Calculated properties

## HfIrNiSi₃ in #160
DFT-PBEsol results
volume: 16 Å³ per atom

## BaPt2BiSb in P21/m
DFT (LDA) results
calculated Eg: 0.0 eV

## TiNbIr₂SiGe in #187, superlattice, 2/2 stacking
N12-SX results
calculated Eg: 0.0 eV

## Co₂Ni₃Pt₃Al₄ in #6, superlattice, 1/1 stacking
DFT (r2SCAN) results
density of states within about 0.4 eV of the Fermi energy: 0.584 states/eV per atom
spin polarization near EF: -29.33 %
largest single-site spin moment (m_max): 1.709 μ_B